formula & space group & case & method & remark & maximum zone-center phonon frequency (no LO-TO splitting) [cm-1] \\
\hline
Cr2Tl & I4/mmm & -1.5% biaxial strain in the (001) plane & PBEsol & without LO-TO splitting & 353 \\